Simulation summary

Q: What does r²SCAN give for Cs2SiF6 in Fm-3m (on the lattice of Cs2GeF6)?
A: The average nearest-neighbor distance is 2.039 angstrom and the mean distance between the silicon site and the 6 closest atoms is 1.701 angstrom.

Task: estimate the r²SCAN result for ZnPbSTe in I-4m2 (at the lattice parameters of PbCdSTe).
Answer: average nearest-neighbor distance 2.736 angstrom and mean distance between the zinc site and the 6 closest atoms 2.930 angstrom

Q: What does rev-vdW-DF2 give for SbSe in P-3m1 (on the lattice of SbTe)?
A: The average nearest-neighbor distance is 2.928 angstrom and the mean first-shell distance ⟨R⟩ for the Se site is 2.980 angstrom.

Task: estimate the r²SCAN result for SnAuCu in I4/mmm (under uniaxial strain of +3.6% in the [100] direction, other dimensions fixed).
Answer: average nearest-neighbor distance 2.697 angstrom, shortest Au–neighbor distance in the first coordination shell 2.644 angstrom and maximum first-shell bond length around gold 2.982 angstrom

Task: estimate the r²SCAN result for Al2Cd5 in C2/c (at the lattice parameters of Ag5Al2).
Answer: average nearest-neighbor distance 2.779 angstrom and mean distance between the cadmium site and the 12 closest atoms 2.871 angstrom

Task: estimate the r2SCAN+rVV10 result for V2FeTeS5 in Cm (at the lattice parameters of FeNb2TeS5) (remark: doubtful).
Answer: average nearest-neighbor distance 2.344 angstrom and mean distance between the vanadium site and the 7 closest atoms 2.484 angstrom

Task: estimate the PBEsol result for ZnCo2Gd3 in P4/mmm (at the lattice parameters of Lu3Co2Zn).
Answer: average nearest-neighbor distance 2.813 angstrom and mean first-shell distance ⟨R⟩ for the Gd site 3.001 angstrom

Q: What does r²SCAN give for SnCo2Zr2 in P4/mbm (under uniaxial strain of +3% in the [001] direction, other dimensions fixed)?
A: The average nearest-neighbor distance is 2.664 angstrom, the shortest Zr–neighbor distance in the first coordination shell is 2.669 angstrom and the maximum first-shell bond length around zirconium is 2.720 angstrom.

Q: What does r2SCAN+rVV10 give for VTe2 in P-6m2 (at the lattice parameters of MoTe2)?
A: The average nearest-neighbor distance is 2.696 angstrom and the mean distance between the vanadium site and the 6 closest atoms is 2.697 angstrom.

Task: estimate the r2SCAN+rVV10 result for Ca3Ag2Sn2As4 in P-3m1 (on the lattice of Ca3Ag2Sn2P4).
Answer: average nearest-neighbor distance 2.724 angstrom and mean first-shell distance ⟨R⟩ for the As site 2.736 angstrom

Task: estimate the r²SCAN result for IrCr5 in P4/mmm ((100) plane strained biaxially by -3%, remaining dimensions unchanged) (remark: doubtful).
Answer: average nearest-neighbor distance 2.500 angstrom, shortest Ir–neighbor distance in the first coordination shell 2.608 angstrom and maximum first-shell bond length around iridium 2.961 angstrom

Q: What does HSE06 give for TlY2CsS4 in P-6m2 (at the lattice parameters of CsY2TlSe4)?
A: The average nearest-neighbor distance is 3.003 angstrom and the mean distance between the sulfur site and the 3 closest atoms is 2.826 angstrom.

Q: What does HSE06 give for PbCsBr3 in P4/mbm (under uniaxial strain of -3% in the [001] direction, other dimensions fixed)?
A: The average nearest-neighbor distance is 3.110 angstrom, the shortest Cs–neighbor distance in the first coordination shell is 3.701 angstrom and the maximum first-shell bond length around cesium is 4.136 angstrom.

Task: estimate the r²SCAN result for TaNiF6 in Fm-3m (at the lattice parameters of PdTaF6).
Answer: average nearest-neighbor distance 1.986 angstrom and mean distance between the nickel site and the 6 closest atoms 2.358 angstrom

Task: estimate the HSE06 result for Sc2AgCuS3Te in Cm (at the lattice parameters of CuAgAl2S3Te).
Answer: average nearest-neighbor distance 2.365 angstrom and mean distance between the scandium site and the 3 closest atoms 2.402 angstrom

Q: What does r²SCAN give for BiZnHf in I4/mmm (+4.5% shear deformation between [110] and [001])?
A: The average nearest-neighbor distance is 2.905 angstrom, the shortest Hf–neighbor distance in the first coordination shell is 2.891 angstrom and the maximum first-shell bond length around hafnium is 3.148 angstrom.